Computed values

When LuAlTa2O8 in Immm is calculated with PBEsol, the volume is 11.5 Å³/atom.
When a neutral S-site vacancy (V_S) (next to 3 Ga) in InGaS2 in R3m (28 atoms per supercell) is calculated with HSE06@PBE, the calculated widest gap near the Fermi level is 1.309 eV and the calculated gap between filled and empty levels is 1.309 eV.